Simulation summary

Task: estimate the rev-vdW-DF2 result for a (110)-oriented slab of FeSi (iron monosilicide) (about 14 Å thick, with Mn for the outermost Fe).
Answer: density of states within about 0.2 eV of the Fermi level 0.479 states/eV per atom, spin polarisation near the Fermi level -39.93 % and largest spin moment on one atom 1.323 μB

Q: What does vdW-DF3-opt1 give for Au substituting for Pd in Mg3Pd3In in R-3m (1 in 12)?
A: The density of states within about 0.4 eV of the Fermi level is 0.366 states/eV per atom.

Q: What does PBEsol+U give for S_O (next to 1 P) in H2MnPO5 in C2/c (1 in 20) (remark: not the ground state)?
A: The net spin moment of the cell is 16 μB and the largest spin moment on one atom is 3.991 μB.

Task: estimate the PBEsol result for Ca3ZnN in Pm-3m.
Answer: volume 22.5 Å³ per atom

Q: What does PET-MAD-S 1.6 (machine-learned potential) give for BaSrSnTe3 in C2?
A: The bulk modulus is 31 GPa.

Q: What does HSE12 give for the (110) surface of Ti2Fe in I4/mmm (8.3 Å film)?
A: The work function is 4.22 eV.

Q: What does HSE06 give for the (100) Ca4GeS5 surface in I4 (13.3 Å film)?
A: The electron affinity is 1.72 eV.

Q: What does MACE-MPA-0 (machine-learned potential) give for Ag_Hg in SrHgO2 in R-3m (1 in 7)?
A: The substitution energy is 0.61 eV.

Task: estimate the r²SCAN result for Ba substituting for La in LaPtAs in P-6m2 (1 in 12).
Answer: density of states within about 0.4 eV of the Fermi level 0.318 states/eV per atom

Task: estimate the HSE06 result for Cd_Mg in Ca2MgCu2 in P-3m1 (1 in 6) (remark: doubtful).
Answer: density of states within about 0.4 eV of the Fermi level 0.579 states/eV per atom

Q: What does r²SCAN give for the (11-20) Ba2H3I surface in P-3m1 (4.4 Å film)?
A: The theoretical smallest direct gap is 3.498 eV.

Q: What does r²SCAN give for IrRu4Ni3 in P2/m?
A: The density of states within about 0.4 eV of the Fermi level is 1.248 states/eV per atom.

Task: estimate the optB88-vdW result for the (10-10) surface of Ca6PdBi2 in P-62m (14.5 Å film).
Answer: density of states within about 0.2 eV of the Fermi level 0.591 states/eV per atom

Task: estimate the PBEsol result for the (001) K2MgH4 surface in I4/mmm (20.1 Å film) (remark: doubtful: the cell may not be fully relaxed).
Answer: ionization energy 3.66 eV

Task: estimate the r²SCAN result for Au_Ag in LaAg3Al2 in P6/mmm (5.56% Au).
Answer: density of states within about 0.4 eV of the Fermi level 0.528 states/eV per atom

Task: estimate the MACE-MPA-0 (machine-learned potential) result for Ti2MoAl in P4/mmm (remark: without LO-TO splitting).
Answer: highest zone-center phonon 268 cm⁻¹